Calculated properties

We ran HSEsol on ordered GaSb0.5P0.5 (space group P-4m2) and found that its clamped-ion dielectric permittivity ε(∞) is 11.44, its lowest zone-centre optical mode frequency is 78 cm^-1 and its highest Γ-point phonon frequency including LO–TO splitting is 354 cm^-1.
We ran PBEsol+U, on the structure from r2SCAN on MgInCrS4 (space group Imma) and found that its clamped-ion dielectric permittivity ε(∞) is 7.22.
We ran DFT-HSE06 on Sn2MoO6 (space group Cmmm) and found that its clamped-ion dielectric permittivity ε(∞) is 4.65, its lowest zone-centre optical mode frequency is -333 cm^-1 and its highest Γ-point phonon frequency including LO–TO splitting is 777 cm^-1.
We ran r2SCAN+U on Ba3MoO6 (space group P2_1/c) and found that its clamped-ion dielectric permittivity ε(∞) is 4.43, its lowest optical phonon frequency is 56 cm^-1, its highest Γ-point phonon frequency including LO–TO splitting is 756 cm^-1 and its width of the range with a negative dielectric constant within the 770–1250 cm⁻¹ window is 0 cm^-1.
When Rb3Nb(O2)4 (rubidium tetraperoxoniobate) (space group I-42m) is calculated with r2SCANh, the clamped-ion dielectric permittivity ε(∞) is 2.60, the lowest zone-centre optical mode frequency is 42 cm^-1 and the highest Γ-point phonon frequency including LO–TO splitting is 941 cm^-1.
When Ba2ZnTeO6 (space group Fm-3m) is calculated with r2SCAN0, the clamped-ion dielectric permittivity ε(∞) is 3.76, the lowest zone-centre optical mode frequency is 129 cm^-1 and the highest Γ-point phonon frequency including LO–TO splitting is 756 cm^-1.
When CaMgF4 (space group Cmc2_1) is calculated with DFT-r2SCAN, the clamped-ion dielectric permittivity ε(∞) is 2.09.
When YGG (YGG) is calculated with DFT-r2SCAN, the clamped-ion dielectric permittivity ε(∞) is 3.84, the lowest zone-centre optical mode frequency is 105 cm^-1 and the highest Γ-point phonon frequency including LO–TO splitting is 750 cm^-1. In the lab, Y3Ga5O12 (Ia-3d) shows an electronic permittivity of 3.72 (garnet).